Simulation summary

[PET-OMat-S (machine-learned potential)] tetragonal PtRuW2 (I4/mmm), neutral platinum antisite on the tungsten site, relative to the pure elements, supercell of 32 atoms: E_form = 0.15 eV
[PET-OMat-S+D3(BJ) (machine-learned potential)] trigonal TiP2O6F2 (P-3), silicon on the phosphorus site, on 1 of 6 sublattice sites: substitutional energy = 0.33 eV
[HSE06] TlSe-type GaInTe2 (I4/mcm), iron on the gallium site, on 1 of 8 sublattice sites: maximum local spin moment = 3.528 μ_B
[PBEsol] triclinic ScSeS (P-1), neutral selenium vacancy, relative to the pure elements, supercell of 36 atoms: E_form = 0.31 eV